Calculated properties

When pyrochlore Gd₂Hf₂O₇ is calculated with r2SCAN, the largest local spin moment inside an integration sphere is 6.86 Bohr magnetons, the mean spin-splitting energy over the uppermost 1 eV of the occupied bands is 0.024 eV and the average spin splitting in the lowest 1 eV of unoccupied states is 0.013 eV.
We ran r2SCAN+U on monoclinic AgCu₂F₄ (C2/c) and found that its largest local spin moment inside an integration sphere is 0.75 Bohr magnetons and its energy change from the most favourable altermagnetic order to the most favourable competing order is -24 meV per magnetic atom.
When HfWCr (Imma) is calculated with r2SCAN, the largest local spin moment inside an integration sphere is 1.10 Bohr magnetons, the mean spin-splitting energy over the uppermost 1 eV of the occupied bands is 0.146 eV, the average spin splitting in the lowest 1 eV of unoccupied states is 0.089 eV and the maximum spin polarisation of the current is 10 %.
When trigonal Cs₂FeCuH₆ (P3̄m1) is calculated with r2SCAN, the largest local spin moment inside an integration sphere is 0.97 Bohr magnetons.